Calculated properties

* ZrW3Se7Te (No. 156): HSE06+D3(BJ) average DOS within approximately ±0.4 eV of the Fermi level 0.121 states/eV per atom
* Hf2SnSb3 (No. 115): r2SCAN average DOS within approximately ±0.4 eV of the Fermi level 0.327 states/eV per atom
* WVZrSnS8 (No. 2): r2SCAN average DOS within approximately ±0.4 eV of the Fermi level 0.463 states/eV per atom
* ZrZn5 (No. 10): r²SCAN+D3(BJ)-ATM average DOS within approximately ±0.4 eV of the Fermi level 0.359 states/eV per atom